DFT results

| Crystal | Space group | System | Functional | Remark | Result |
|---|---|---|---|---|---|
| Ba₂SbAsO₆ | Fm-3m | - | MACE-MPA-0+D3(BJ) (machine-learned potential) | - | bulk modulus B_0 128 GPa |
| Pb₃Sn₃S₄Se₂ | P3m1 | - | r2SCAN | doubtful: the gap is so narrow that the bands may be inverted | average electron effective mass 0.27 m0 |
| rhodium(III) bromide | C2/m | - | HSE06+D3 | - | V/N 26.8 Å³/atom |
| Ru4NiPt3P4 | P-43m | - | HSEsol | - | calculated energy band gap 0.00 eV |
| RhSbO₄ | Cmmm | - | HSE06 | doubtful | calculated minimum direct band gap 1.307 eV |
| Sc₂NiAs | Amm2 | (001)-plane biaxial strain: -2% | PET-OMat-S (machine-learned potential) | - | frequency of the lowest Γ-point optical mode (negative values denote imaginary frequencies) 129.9 cm-1 |
| NiZn₃ | I4/mmm | fixed NiAu₃ cell | WC | - | magnetic moment 0.00 Bohr magnetons per atom |
| MgLaY | Cmcm | - | PET-MAD-S 1.6 (machine-learned potential) | - | bulk modulus B_0 33 GPa |
| Mg₂Pt₄Zn₂B | I4/mmm | - | vdW-DF2 | - | formation energy -0.55 eV per atom |
| YInSc₂Te₂ | P4mm | (001)-plane biaxial strain: +1.6% | WC | - | near-Fermi-level density of states (DOS, window half-width ≈ 0.2 eV) 0.968 states/eV per atom |
| Ba3Hf3Sb2P4 | P-1 | - | PBEsol | without LO-TO splitting | highest phonon wavenumber at q = 0 (without LO–TO splitting) 314 cm-1 |
| Cd5S3SeTe | Imm2 | - | r2SCAN | doubtful | average ε_∞ 6.236; mean long-wavelength refractive index 2.497 |